compound, symmetry, system, method, remark, result
the reaction MoO2Cl2* + SiH3* → MoO2Cl* + SiH3Cl* on Mo(111), -, -, r2SCAN+rVV10//rev-vdW-DF2, "the same calculation in rev-vdW-DF2 missed its lab check; only an estimate, as no saddle converged", activation barrier from the separately adsorbed reactants 3.21 eV
gas-phase reaction PtCl2(CO)2 + CH3OH → Pt(CH3O)Cl(CO)2 + HCl, -, -, ωB97M-V//ωB97X-D3(BJ), this method missed its lab check on activation energies; one step's saddle wasn't found in DFT, "transition-state enthalpy at 298 K (relative to the separated reactants, singlet path, step 1 of 2) 87.4 kJ/mol"
BAs, F-43m, "slip by 1/6[11-2] on (111), in the glide set, under 2% tensile biaxial strain in the plane", PBEsol on r2SCAN geometries, not checked against measurements, unstable stacking fault energy (relaxed only along the normal) 2189 mJ/m²; fault energy after the whole slip (relaxed only along the normal) 74.3 mJ/m²
beta-Si3N4, -, "iron substitutional on silicon, charge -1, spin 5/2, about Cs symmetry, nucleus: Si with 4 N at 1.68 to 1.74 Å, 3.07 Å from the atom with the most spin", r2SCAN on HSE06 geometries, the isotropic part lacks core polarization, isotropic ²⁹Si hyperfine coupling a -1.43 MHz; axial ²⁹Si hyperfine coupling b (A∥ = a + 2b) -0.49 MHz
F at the Σ3 (112)[1-10] symmetric tilt grain boundary in fcc Rh, -, "most stable site, one solute atom per 0.71 nm²", r²SCAN, -, shortest F-Rh distance from the solute 2.13 Å; Bader charge of the F solute -0.67 e; Voronoi volume of the F solute 15.1 Å³
O vacancy with added N near the amorphous HfO2/amorphous In3GaZn2O8 interface, -, 0.1 Å into the amorphous HfO2 from interface 1, HSE06, one site in one model; this method missed its lab check, isotropic N-14 hyperfine coupling of the atom with the most spin (charge state +2) 33.6 MHz
a Si dangling bond (backed by three N) near the interface of SiO2 on Si3N4, -, 2.0 Å into the amorphous Si3N4 from interface 1, HISS, one site in one model; the same calculation in HSE06 missed its lab check, effective correlation energy U (charge 0) 1.90 eV
bare TiN(100) surface, -, "reaction RuO4 → RuO3* + O* at a full inhibitor layer of thiophene (bound by thiophene → C4H3S* + ½ H2; 3.9 per nm²), less one molecule per cell,, 1.78 nm² cell", r2SCAN+rVV10, an unconfirmed saddle; other bonds change too, reacting Ru-O distance at the transition state 2.81 Å; reacting O-Ti distance at the transition state 1.69 Å
P21/c monoclinic phase of Hf0.5Zr0.5O2 with Lu dopants on 12.5% of cation sites and Ta co-dopants on 12.5%, -, "stress-free, one quasi-random Hf12Zr12Lu4Ta4O64 cell", HSE06, not checked against measurements, calculated band gap (counting any defect levels) 5.02 eV
Ag, Fm-3m, "freestanding nanowire (growth direction [100], diameter 1.31 nm), 32 atoms per repeat", RPBE on rescaled r2SCAN geometries, this method missed its lab check on elements' work functions, work function 3.98 eV
quartz (SiO2), P3221, "beryllium interstitial defect, in the lowest form on its migration path", PBEsol, not checked against measurements, "relaxation volume (charge +2, Fermi level at the valence band top) -3.1 Å³; relaxation volume (charge +2, Fermi level at the conduction band bottom) 21.9 Å³"
a-InGaZnO4 at a low density of 5.24 g/cm³, -, "In atom (bonded to 5 O; to 6 O without the defect; 2.65 Å from the defect) at an O vacancy (charge +2; the missing O was bonded to 3 In and 1 Zn; nearest metals In at 2.4 Å, In at 2.6 Å, Zn at 2.8 Å, In at 3.2 Å and Zn at 3.3 Å)", r²SCAN, "not checked against measurements; a learned potential made the glass; includes a lasting rearrangement of the glass; without the cell's charged background, about 0.2 eV higher per unit of positive charge; with the core hole its sign may differ", initial-state In 1s binding-energy shift (relative to its element's mean in the defect-free film) -0.64 eV; initial-state In 1s binding-energy shift (relative to the same atom without the defect) -0.18 eV
gas-phase reaction AlBr2I → AlBrI + Br, -, -, r2SCAN+rVV10//PBE0-D3(BJ), not checked against measurements, reaction enthalpy at 298 K 396.3 kJ/mol
gas-phase reaction SiH4 → SiH3 + H, -, -, PBE0-D3(BJ), -, Si-H distance to the leaving ligand in the reactant 1.484 Å; total Wiberg-Mayer bond order to the leaving ligand 0.98; relaxed force constant of the bond that breaks 286 N/m; Bader charge on the leaving ligand in the reactant -0.67 e; electronic dissociation energy to unrelaxed fragments 385 kJ/mol
α-GaN, -, "lithium substitutional on gallium, charge -2, no free-carrier scattering, 1e20 defects/cm³", PBEsol (partly with r2SCAN force constants) + T-matrix and Boltzmann transport, the same calculation in r2SCAN missed its lab check on dopants that give free carriers; the defect's scattering is probably a little low, mean phonon-defect scattering rate (1 THz) 0.10 ns⁻¹; mean phonon-defect scattering rate (1.5 THz) 0.50 ns⁻¹; mean phonon-defect scattering rate (2 THz) 1.5 ns⁻¹; mean phonon-defect scattering rate (3 THz) 7.6 ns⁻¹; mean phonon-defect scattering rate (4 THz) 34 ns⁻¹; mean phonon-defect scattering rate (6 THz) 67 ns⁻¹
In(NMe2)3 adsorbed on bare wurtzite ZnO(10-10), -, "coverage 0.54 per nm², intact", RPBE-D3//r2SCAN+rVV10, "not checked against measurements; counts from the monomer, though the vapour can be largely dimers", adsorption energy (negative if bound) -4.23 eV
NiSi(111) slab with one Ir atom substituted at the Ni site 4.0 Å below its Ni/Si-terminated surface, -, axes b < a < c, r2SCAN+rVV10 on rescaled rev-vdW-DF2 geometries, the same calculation in rev-vdW-DF2 missed its lab check on pure metals, "substitution energy (Ir taken from solid Ir, Ni returned to ferromagnetic solid Ni) -0.42 eV"
amorphous In-Ga-Zn oxide (In:Ga:Zn = 1:1:4), -, "Zn atom (neighbours O at 1.97, 1.98, 1.99 and 2.01 Å; nearest metal Ga at 2.83 Å; 5.25 Å from the defect) at an O vacancy holding one H (charge 0; as H on metal; the missing O was bonded to 4 Zn; nearest metals Zn at 1.5 Å, Zn at 2.3 Å, Zn at 2.9 Å, Zn at 3.1 Å and Zn at 3.2 Å)", HSE06 on r2SCAN geometries, a learned potential made the glass; it may ionize in a larger cell; this form is never the stable one in HSE06, net s spin on the atom (in its PAW sphere) 0.006 electrons; net p spin on the atom (in its PAW sphere) 0.004 electrons; net d spin on the atom (in its PAW sphere) 0.000 electrons
anatase TiO2:Sn (7 Sn_Ti per 8 f.u.), -, "one quasi-random cell, stress-free", HSE06 on r2SCAN+rVV10 geometries, the same calculation in r2SCAN+rVV10 missed its lab check; these methods wrongly put other TiO2 phases below rutile, energy relative to the rutile phase 156.8 meV per formula unit
an isolated pair of neutral Ga and Tc atoms, -, "lowest electronic state found, head-on collision, by centre-of-mass energy", scalar-relativistic r2SCAN, not checked against measurements, distance of closest approach (at 300 eV) 0.837 Å; distance of closest approach (at 1000 eV) 0.613 Å; distance of closest approach (at 3000 eV) 0.4401 Å
aqueous-phase reaction CH3N5 = CH2N5⁻ + H⁺, -, "ligand, in any protonation state: 5-aminotetrazolate", PBE0-D3(BJ)/SMD//B3LYP-D4 with no outer waters and a literature proton hydration energy, the same calculation in ωB97M-V/SMD missed its lab check; the method's mean absolute error on like measurements is 3.8 log units, pKa at 25 °C 10.7
substitutional W on the Ni site at the Σ3 (112)[1-10] symmetric tilt grain boundary of CsCl-type NiAl, -, one solute atom per 0.80 nm², RPBE, not checked against measurements, segregation energy from a substitutional site in bulk NiAl (negative if bound) (most stable site) -0.52 eV
scission of surface-bound P(CH3)3 into surface-bound P(CH3)2 and CH3 on the Al termination of θ-CuAl2(001), -, -, rev-vdW-DF2, this method missed its lab check, activation barrier from the adsorbed reactant 1.59 eV; energy of the transition state relative to the gas-phase reactant 0.41 eV
"wz-GaN:Mg,Sn with 4.17% Mg and 4.17% Sn as percentages of all cation sites", -, "stress-free, one quasi-random Ga44Mg2Sn2N48 cell", LDA, the same calculation in HSE06 missed its lab check, calculated band gap (counting any defect levels) 1.85 eV